{"compound": "monoclinic BaSr2Ca2Si2N6", "space_group": "C2/c, No. 15", "method": "r2SCAN", "volume [Å³ per atom]": 16.1}
{"compound": "Nb3Co4Be7B", "space_group": "Fm-3m", "method": "r2SCAN", "formation energy [eV per atom]": -0.29}